Simulation summary

MgCo4Ge6 (I-42m); LDA (remark: doubtful: it includes the strain energy of another functional's geometry); E$_{f}$ -0.26 eV/atom
In$_{2}$Sb$_{4}$TeSe$_{7}$ (Pm); rev-vdW-DF2; E$_{f}$ -0.29 eV/atom